Simulation summary

At the PET-OMAD-S (machine-learned potential) level, Ge2Sn3 (Imma) shows a Hill shear modulus of 21.92 GPa, a VRH-averaged elastic modulus E of 56.91 GPa, a VRH Poisson's ratio of 0.298, a HV (empirical estimate) of 3.310 GPa, a longitudinal wave speed cL in a polycrystal of 3.691 km s⁻¹ and an aggregate shear-wave velocity VS of 1.980 km s⁻¹.
At the DFT (PBEsol) level, AgCuAl2O4 (P-6m2) shows a Hill shear modulus of 71.22 GPa, a VRH-averaged elastic modulus E of 188.3 GPa, an elastic stiffness constant C11 of 302.7 GPa, an elastic stiffness constant C12 of 81.99 GPa and an elastic stiffness constant C13 of 82.71 GPa.
According to DFT (PBEsol), BaTiNb2O8 (C2/m) has a Hill shear modulus of 25.58 GPa, a VRH-averaged elastic modulus E of 64.17 GPa, a VRH Poisson's ratio of 0.254, a longitudinal wave speed cL in a polycrystal of 4.302 km s⁻¹ and an aggregate shear-wave velocity VS of 2.470 km s⁻¹.
At the PET-OMAD-S (machine-learned potential) level, Co3Al2Ga (P-3m1) shows a Hill shear modulus of 97.15 GPa, a VRH-averaged elastic modulus E of 247.3 GPa, a highest phonon frequency at q = 0 for the cell used in the calculation of 358.0 cm-1, an energy relative to the composition-weighted average of CoAl and CoGa in their Pm-3m forms of -3.172 meV per atom, a VRH Poisson's ratio of 0.273 and a longitudinal wave speed cL in a polycrystal of 6.500 km s⁻¹.